Calculated properties

DFT-PBE gives Zn substituting for Si (14-fold site) in TiNbSi4 [F222] (4.17% Zn) a density of electronic states g(E) within roughly 0.4 eV on either side of the Fermi level of 0.280 states/eV per atom.